Computed values

formula	theory	remark	result
gas-phase formation of GeH3OCH2CH3 and H2 from GeH4 and CH3CH2OH by protonolysis	PW6B95-D3(BJ)//ωB97X-D3(BJ)	-	heat of reaction ΔH at 298 K -13.0 kJ mol⁻¹
the gas-phase ligand exchange ScBr3 + TiCl4 → ScBr2Cl + TiBrCl3	r2SCAN-D4//ωB97X-D3(BJ)	not checked against measurements	heat of reaction ΔH at 298 K 0.4 kJ mol⁻¹
gas-phase abstraction Nb(N(CH3)2)5 + H → Nb(CH3NCH2)(N(CH3)2)4 + H2	r2SCAN-D4//ωB97X-D3(BJ)	the same calculation in ωB97M-V missed its lab check on transition metals' reaction enthalpies	heat of reaction ΔH at 298 K -92.2 kJ mol⁻¹
gas-phase formation of Ti(CH3O)2I2 and HI from Ti(CH3O)I3 and CH3OH by protonolysis	CCSD(T)//ωB97X-D3(BJ)	the same calculation in ωB97M-V missed its lab check on transition metals' reaction enthalpies	heat of reaction ΔH at 298 K -6.4 kJ mol⁻¹
gas-phase formation of TaH3Br2 and BH2Br from TaH2Br3 and BH3 via ligand exchange	PBE0-D3(BJ)//ωB97X-D3(BJ)	not checked against measurements	heat of reaction ΔH at 298 K 64.2 kJ mol⁻¹
Cl + SiH(CH3)3 → HCl + Si(CH3)3 (abstraction, gas phase)	PW6B95-D3(BJ)//ωB97X-D3(BJ)	-	heat of reaction ΔH at 298 K -39.9 kJ mol⁻¹
the gas-phase ligand exchange InCl3 + SiH(CH3)3 → InHCl2 + SiCl(CH3)3	r2SCAN-D4//ωB97X-D3(BJ)	not checked against measurements	heat of reaction ΔH at 298 K -27.9 kJ mol⁻¹
the gas-phase abstraction Ti(N(CH3)2)2Cl2 + NH2 → Ti(CH3NCH2)(N(CH3)2)Cl2 + NH3	ωB97M-V//ωB97X-D3(BJ)	this method missed its lab check on transition metals' reaction enthalpies	heat of reaction ΔH at 298 K -141.0 kJ mol⁻¹; Gibbs free energy of reaction at 100 °C and 1 bar -143.1 kJ mol⁻¹; Gibbs free energy of reaction at 200 °C and 1 bar -143.0 kJ mol⁻¹; Gibbs free energy of reaction at 300 °C and 1 bar -142.8 kJ mol⁻¹; Gibbs free energy of reaction at 400 °C and 1 bar -142.5 kJ mol⁻¹